A Ga atom (with a share of the trapped electrons; neighbours O at 1.84, 1.90 and 1.99 Å; nearest metal In at 2.53 Å; 2.38 Å from the defect) at interstitial H (charge -1; as a hydroxyl; nearest metals Ga at 2.4 Å, Ga at 2.4 Å, Zn at 2.5 Å, In at 3.1 Å and In at 3.2 Å) in a-InGaZnO4 (cooling rate 3 K/ps) was studied in LAK ΔSCF on r2SCAN geometries (remark: not checked against measurements; a learned potential made the glass; metals trap two of the electrons, and in HSE06 such forms are almost never as stable as charge +1; includes a lasting rearrangement of the glass; without the cell's charged background, about 0.2 eV higher per unit of positive charge), where its gallium 2p core-level binding energy minus its mean value in the film without defects equals -0.40 eV.
Within LAK ΔSCF on r2SCAN geometries, a Ga atom (neighbours O at 1.86, 1.89, 1.89, 1.97 and 2.04 Å; nearest metal Ga at 2.93 Å; 2.09 Å from the defect) at an O vacancy (charge +2; the missing O was bonded to 3 Ga; nearest metals Ga at 2.1 Å, Ga at 2.1 Å, Ga at 2.3 Å, Ga at 2.7 Å and Ga at 3.1 Å) in amorphous-phase Ga2O3 (remark: not checked against measurements; a learned potential made the glass; without the cell's charged background, about 0.2 eV higher per unit of positive charge) is found to have a gallium 2p core-level binding energy minus its mean value in the film without defects of 0.26 eV.
Within HSE06 ΔSCF on r2SCAN geometries, an Y dopant on a Ga site (Y_Ga) in zinc-blende GaAs (charge 0, atom: Ga with 4 As at 2.43 to 2.46 Å, 4.1 Å from the defect) (remark: such values missed their lab check, which had only other elements; one k-point can split like atoms by about 0.3 eV) is found to have a Ga 2p core-level shift (CLS) referenced to the ideal bulk crystal of 0.00 eV.
A Ga atom (neighbours O at 1.81, 1.82, 1.87 and 1.93 Å; nearest metal Ga at 2.91 Å; 3.95 Å from the defect) at an O vacancy (charge +2; the missing O was bonded to 4 In; nearest metals In at 2.1 Å, In at 2.2 Å, In at 2.5 Å, In at 2.7 Å and Ga at 3.7 Å) in a-InGaO (In:Ga = 1:1) was studied in HSE06 ΔSCF on r2SCAN geometries (remark: not checked against measurements; a learned potential made the glass; without the cell's charged background, about 0.2 eV higher per unit of positive charge), where its gallium 2p core-level binding energy minus its mean value in the film without defects equals -0.10 eV.
A Ga atom (neighbours O at 1.81, 1.83 and 1.84 Å; H at 1.68 Å; nearest metal Ga at 2.86 Å; 1.68 Å from the defect) at an O vacancy holding two H (charge +2; as one H on metal and a hydroxyl; the missing O was bonded to 2 Ga and 1 Zn; nearest metals Ga at 1.9 Å, Ga at 2.0 Å, Zn at 2.9 Å, Ga at 3.3 Å and Ga at 3.3 Å) in amorphous oxide with a metal composition of In:Ga:Zn = 1:3:2 was studied in HSE06 ΔSCF on r2SCAN geometries (remark: not checked against measurements; a learned potential made the glass; without the cell's charged background, about 0.2 eV higher per unit of positive charge), where its gallium 2p core-level binding energy minus its mean value in the film without defects equals 0.80 eV.
Within r2SCAN ΔSCF, a Ga atom (neighbours O at 1.83, 1.85, 1.88 and 2.03 Å; nearest metal Ga at 3.01 Å; 2.77 Å from the defect) at an O vacancy (charge +2; the missing O was bonded to 3 Ga and 1 Zn; nearest metals Ga at 2.1 Å, Ga at 2.3 Å, Ga at 2.8 Å, Zn at 2.9 Å and Ga at 3.1 Å) in a-GaZnO (Ga:Zn = 5:1) (remark: not checked against measurements; a learned potential made the glass; includes a lasting rearrangement of the glass; without the cell's charged background, about 0.2 eV higher per unit of positive charge) is found to have a gallium 2p core-level binding energy minus its mean value in the film without defects of 0.89 eV.
Within HSE06 ΔSCF on r2SCAN geometries, a Ga atom (with a share of the trapped electrons; neighbours O at 1.86, 1.88 and 1.91 Å; nearest metal Ga at 2.43 Å; 3.22 Å from the defect) at an O vacancy holding one H (charge -1; as H on metal; the missing O was bonded to 3 Ga; nearest metals Ga at 1.9 Å, Ga at 2.0 Å, Ga at 2.6 Å, Ga at 3.2 Å and Ga at 3.4 Å) in a-InGaO (In:Ga = 1:5) (remark: not checked against measurements; a learned potential made the glass; metals trap two of the electrons, and in HSE06 such forms are almost never as stable as charge +1; without the cell's charged background, about 0.2 eV higher per unit of positive charge) is found to have a gallium 2p core-level binding energy minus its mean value in the film without defects of -0.83 eV.
The metal atom (of those within 4 Å) whose 1s level changes most at an O vacancy (charge +2) in amorphous oxide with a metal composition of In:Ga:Zn = 2:1:1 was studied in r2SCAN ΔSCF (remark: not checked against measurements; a learned potential made the glass; without the cell's charged background, about 0.2 eV higher per unit of positive charge; some sites include a lasting rearrangement of the glass), where its Ga 2p ⟨ΔE_b⟩ over 4 Ga sites (zero at the mean Ga binding energy of the film without defects) equals 0.42 eV, its lowest Ga 2p binding energy shift among 4 Ga sites with respect to the Ga average in the defect-free film equals -0.14 eV, its Ga 2p core-level binding energy shift relative to the Ga average in the defect-free film (maximum over 4 sites where the atom is Ga) equals 0.94 eV, its In 3d ⟨ΔE_b⟩ over 13 In sites (zero at the mean In binding energy of the film without defects) equals 0.43 eV, its lowest In 3d binding energy shift among 13 In sites with respect to the In average in the defect-free film equals -0.77 eV and its In 3d core-level binding energy shift relative to the In average in the defect-free film (maximum over 13 sites where the atom is In) equals 0.81 eV.
Mo on Ga's site in wurtzite GaN in P63mc (charge +3, atom: Ga with 4 N at 1.91 to 2.08 Å, 3.3 Å from the defect) was studied in HSE06 ΔSCF on r2SCAN geometries (remark: such values missed their lab check, which had only other elements), where its Ga 2p core-level shift (CLS) referenced to the ideal bulk crystal equals 1.42 eV.
Within LAK ΔSCF on r2SCAN geometries, a Ga atom (neighbours O at 1.75, 1.76 and 1.77 Å; nearest metal Zn at 3.01 Å; 2.41 Å from the defect) at an O vacancy (charge +2; the missing O was bonded to 2 Ga and 2 Zn; nearest metals Zn at 2.4 Å, Ga at 2.4 Å, Zn at 2.5 Å, Ga at 3.0 Å and Zn at 3.1 Å) in amorphous oxide with a metal composition of In:Ga:Zn = 1:3:6 (remark: not checked against measurements; a learned potential made the glass; without the cell's charged background, about 0.2 eV higher per unit of positive charge) is found to have a gallium 2p core-level binding energy minus its mean value in the film without defects of 0.76 eV.
A Ga atom (neighbours O at 1.86, 1.87 and 1.88 Å; H at 1.57 Å; nearest metal Zn at 3.14 Å; 1.57 Å from the defect) at interstitial H (charge -1; as H on metal; nearest metals Ga at 1.6 Å, Ga at 2.4 Å, Zn at 2.5 Å, Zn at 3.0 Å and In at 3.5 Å) in amorphous oxide with a metal composition of In:Ga:Zn = 2:2:1 was studied in LAK ΔSCF on r2SCAN geometries (remark: not checked against measurements; a learned potential made the glass; usually not the lowest form at this charge; includes a lasting rearrangement of the glass; without the cell's charged background, about 0.2 eV higher per unit of positive charge), where its gallium 2p core-level binding energy minus its mean value in the film without defects equals 0.31 eV.